DFT results

- Cu₃Fe₃Ni₂ [P2/m, No. 10]: PBEsol+DMFT at 600 K with a fixed double counting magnetic ions' share of the states at the poorer edge of the gap by DMFT, taken as 0 if there is no gap or a wide band sets it 0.00 %, mean lasting moment of the Fe atoms by DMFT 2.01 μB
- tantalum monoarsenide (TaAs) [I4₁md, No. 109], (110) facet: r²SCAN work function 4.13 eV
- AlAsO4 [P-62c]: r2SCAN+rVV10 energy of formation -2.09 eV per atom [experiment: AlAsO4 (P3121): formation enthalpy = -1431.1 kJ/mol (298.15 K)]
- Ca5GeP2 [P21/m]: r²SCAN density 2.62 g/cm³, energy above competing phases 20 meV/atom, cohesive energy 3.72 eV/atom
- CuO₃Pd₂ [Cmme, No. 67]: r2SCAN+U volume 11.9 Å³ per atom
- CuGa₂Mn₃ [P3̄m1, No. 164]: r²SCAN energy of formation -0.14 eV per atom
- Al₂O₅Si [Imm2, No. 44]: r²SCAN net moment 0.00 μB per atom
- La₂NiS₆Zn [Pmc2₁, No. 26]: r2SCAN+rVV10 volume 19.4 Å³ per atom
- GeTaO4 [Cmcm]: r²SCAN volume 12.2 Å³ per atom
- CoGe₄Mn₉ [I222, No. 23]: r²SCAN volume 13.9 Å³ per atom
- CoN₄TaZn₃ [Pm, No. 6]: r²SCAN energy of formation -0.41 eV per atom
- Al₂Cs₂₄P₆Sb₆Si₂Te [P3̄, No. 147]: r²SCAN energy of formation -0.61 eV per atom
- BOs₄Re₅ [P6̄m2, No. 187]: r²SCAN volume 13.6 Å³ per atom
- Cu₂O₅PtRu [P2/m, No. 10]: r²SCAN (remark: the magnetic order is undecided) largest atomic moment 0.82 μB, magnetisation 0.06 T, size of the spin polarisation at Fermi level 7 %
- C₃Ca₃I₂ [Cmcm, No. 63]: HSE computed band gap 1.89 eV
- In₂S₈TiZr₃ [R3̄m, No. 166]: r²SCAN largest atomic moment 0.72 μB, magnetisation 0.00 T, size of the spin polarisation at Fermi level 0.00 %, lead of parallel spins over the best other order -12 meV per magnetic atom